monoclinic lithium zirconium oxide was studied in r2SCAN+rVV10, where its volume equals 10.0 Å³ per atom.
Sr2GaO3Br in P4/nmm was studied in r2SCAN, where its volume equals 17.0 Å³ per atom.
MgO<sub>16</sub>Se<sub>16</sub>Zn<sub>31</sub> in C2 was studied in r2SCANh, where its volume equals 16.4 Å³ per atom.
Within r2SCAN+rVV10, As<sub>3</sub>SeY<sub>4</sub> in I4/mmm is found to have a volume of 24.2 Å³ per atom.